DFT results

| Formula | Case | Method | Remark | ω_harm [cm^-1] |
|---|---|---|---|---|
| α-cristobalite SiO2(101) with 4.9 single silanols per nm² | band of the bend of OH bonded to Si (the 2nd highest in wavenumber of 3 such; one mode per cell) at the reacting site after the step O-H* + RuCpEt(CO)2 → O-Ru(C5H5)(CO)2* + C2H6, 1.6 nm² cell | rev-vdW-DF2 | such values missed their lab check in r2SCAN+rVV10; the product may have lower forms | 1010 |